Crystal; Symmetry; Case; Functional; Remark; Surface energy [J/m²]; measured
NiCuAl3; P3m1; (11-20) surface, 4.1 Å film; DFT (LDA); doubtful: it includes the strain energy of another functional's geometry; 1.70; -
C49 HfSi2; Cmcm, No. 63; (001)-oriented surface, film thickness 7.3 Å; DFT-PBEsol; -; 1.73; -
GaNbO4; Cmmm, No. 65; (010)-oriented surface, film thickness 6.7 Å; RPBE; doubtful: it includes the strain energy of another functional's geometry; -0.04; -
rock-salt SnSe; -; (001)-oriented surface, film thickness 17.8 Å; PW91; doubtful: it includes the strain energy of another functional's geometry; 0.13; -
tetragonal BaO2; I4/mmm; (001) surface, 10.3 Å film; DFT-PBE; doubtful: it includes the strain energy of another functional's geometry; 0.20; -
WCu5; P6_322, No. 182; (10-10)-oriented surface, film thickness 7.8 Å; DFT-r2SCAN; doubtful: it includes the strain energy of another functional's geometry; 2.22; -
wurtzite GaAs; -; (10-10)-oriented surface, film thickness 10.4 Å; DFT-PBE; doubtful: it includes the strain energy of another functional's geometry; 0.49; GaAs (zinc-blende, F-43m): surface energy 0.86 J/m² ((110) face)
Zr2CS MAX phase; -; (11-20)-oriented surface, film thickness 6.8 Å; DFT-PBEsol; -; 2.48; -
AlBAs2; R3m; (11-20) surface, 5.5 Å film; SevenNet-l3i5 (machine-learned potential); -; 0.39; -
zinc-blende InSb; F-43m; (110) surface, 11.5 Å film; DFT-PBEsol; -; 0.44; -
PtNiCuAl2; P3m1, No. 156; (11-20)-oriented surface, film thickness 8.1 Å; revPBE; doubtful: it includes the strain energy of another functional's geometry; 1.30; -
RhCuAl4; I422; (100) surface, 9.1 Å film; DFT-PBEsol; doubtful: it includes the strain energy of another functional's geometry; 1.67; -
SiO2; I-4; (110) surface, 12.5 Å film; DFT-PBE; -; 1.59; SiO2 (phase not stated): mean surface energy 0.287 J/m²
NaBS2; P2_1/c, No. 14; (010)-oriented surface, film thickness 8.2 Å; DFT (LDA); doubtful: it includes the strain energy of another functional's geometry; 0.53; -
ZrTa2Si6; C222, No. 21; (001)-oriented surface, film thickness 20.1 Å; RPBE; doubtful: it includes the strain energy of another functional's geometry; 2.18; -
CSi3; R3m; (11-20) surface, 8.5 Å film; Tersoff (force field); -; 0.89; -